DFT results

formula	system	functional	remark	change in adsorption energy from the clean surface (positive if weaker) [eV]
O* on Mo(110) with 2.9 pre-adsorbed (CH₃)₃CN* per nm²	surface cell area 1.75 nm²	optB88-vdW//rev-vdW-DF2	the same calculation in rev-vdW-DF2 missed its lab check on clean surfaces; the clean surface's cell may differ in width	-0.11
Rh(CH3NC(CH3)NCH2)(CO)2 adsorbed on Rh(111) precovered with 23.5 B per nm²	1.57 nm² cell	rev-vdW-DF2	this method missed its lab check on clean surfaces; the surface itself rearranges; the layer rearranges into a lower form than its reference; an adsorbed state may be short-lived; a bond is so stretched that an adsorbate may be little more than its pieces; a ligand is bound by another atom than usual; the search may have missed a lower arrangement of the layer; it binds differently on the clean surface	0.00
SiHCl3 adsorbed on Co/Si-terminated CoSi(100) precovered with 7.7 O per nm²	1.17 nm² cell	RPBE//rev-vdW-DF2	the same calculation in rev-vdW-DF2 missed its lab check on clean surfaces; the surface itself rearranges; the layer rearranges into a lower form than its reference; an adsorbed state may be short-lived; it may split as it lands; a pose with a barely broken bond is lower; the layer has a lower arrangement that the search missed; it binds differently on the clean surface	0.14
adsorbed HCOO on a ruthenium (0001) surface already covered with 1.3 ethylbenzene molecules per square nanometer	1.59 nm² cell, PhEt: ethylbenzene	r²SCAN+rVV10//rev-vdW-DF2	the same calculation in rev-vdW-DF2 missed its lab check on clean surfaces; the clean surface's cell may differ in width	-0.08
Al(CH3CH(CH2)CH3)3 adsorbed on Al-terminated θ-CuAl2(001) precovered with 2.7 CH3CH(CH2)CH3 per nm²	1.83 nm² cell	r²SCAN+rVV10//rev-vdW-DF2	the same calculation in rev-vdW-DF2 missed its lab check on clean surfaces; the layer rearranges into a higher form than its reference, and a lower one may exist; it may split as it lands; an adsorbed state may be short-lived; the search may have missed a lower arrangement of the layer	-0.11
HCl on Cl-precovered Ir(111) (7.8 Cl/nm²)	surface cell area 1.03 nm²	optB88-vdW//rev-vdW-DF2	the same calculation in rev-vdW-DF2 missed its lab check on clean surfaces; the search may have missed a lower arrangement of the layer; it binds differently on the clean surface	0.02
NiCp adsorbed on Al/Ni-terminated NiAl(110) precovered with 3.7 I per nm²	surface cell area 1.64 nm²	optB88-vdW//rev-vdW-DF2	the same calculation in rev-vdW-DF2 missed its lab check on clean surfaces; the clean surface's cell may differ in width	-0.16
AlH3(N(CH3)3) adsorbed on Al-terminated RuAl(100) precovered with 16.7 O per nm²	surface cell area 1.07 nm²	r²SCAN+rVV10//rev-vdW-DF2	the same calculation in rev-vdW-DF2 missed its lab check on clean surfaces; the surface itself rearranges; the layer rearranges into a lower form than its reference; an adsorbed state may be short-lived; it may split as it lands; the layer has a lower arrangement that the search missed; it binds differently on the clean surface	1.94
Ni(CH2CHCH2)Cp adsorbed on Ni/Si-terminated NiSi(111) precovered with 13.0 Si per nm²	surface cell area 1.16 nm²	optB88-vdW//rev-vdW-DF2	the same calculation in rev-vdW-DF2 missed its lab check on clean surfaces; it binds differently on the clean surface	1.28
SiH2I2 adsorbed on Si-terminated tetragonal MoSi2(112) precovered with 12.1 O per nm²	1.24 nm² cell	rev-vdW-DF2	this method missed its lab check on clean surfaces; the surface itself rearranges; the layer has a lower arrangement that the search missed; may include a further rebuilding of the surface; it binds differently on the clean surface	-0.09